Calculated properties

DFT-PBEsol run on Ba2TlSbO6 (space group P4/mmm) finished: E_form = -1.95 eV atom⁻¹
SevenNet-0 (machine-learned potential) run on Al2PSb (space group Fdd2), I-42d ordering finished: atomic volume = 24.8 Å³ per atom
RS-DDH run on Ti4Co3IrP4 (space group P-43m) finished: photon energy at which the absorption coefficient reaches 10 μm⁻¹ = 2.350 eV, reflectance at 589 nm = 46.23 %, real part of the complex refractive index at 589 nm = 5.248, k at 589 nm = 0.077, real part of the complex refractive index at 193 nm = 1.992, k at 193 nm = 2.035
MS-B86bl run on Rh4Zn3Sb (space group I4/mmm) finished: DOS near EF (about ±0.2 eV) = 0.213 states/eV per atom
HSE06+D3 run on W2MoSe6 (space group P-6m2), +0.75% biaxial strain in the (0001) plane (remark: doubtful) finished: effective mass of electrons = 0.65 m0
MVS run on chalcopyrite CuGaSe2 (space group I-42d), (110) biaxial strain, ε = +1.6% finished: photon energy at which the absorption coefficient reaches 10 μm⁻¹ = 2.300 eV, reflectance at 589 nm = 26.77 %, real part of the complex refractive index at 589 nm = 3.125, k at 589 nm = 0.229, real part of the complex refractive index at 193 nm = 2.432, k at 193 nm = 1.889 [experiment: unstrained CuGaSe2 (chalcopyrite, I-42d): refractive index = 2.72]
MACE-MPA-0 (machine-learned potential) run on HfPd8 (space group I4/mmm) (remark: without LO-TO splitting) finished: highest optical phonon frequency at Γ = 185 cm-1
SevenNet-0 (machine-learned potential) run on NbMo2CrN4 (space group P3m1), P3m1 order with 9% unlike pairs finished: atomic volume = 10.2 Å³ per atom